* C2H6 adsorbate on a dried a-SiO2 slab with strained, exposed Si and 1.4 free OH groups/nm², undissociated, 0.69 molecules/nm²: HSE06-D3//r2SCAN+rVV10 (remark: the same calculation in r2SCAN+rVV10 missed its lab check; one small patch, and a learned potential made the glass; the surface is metastable, as it has a lower form) energy of adsorption, negative when adsorption is favorable -0.37 eV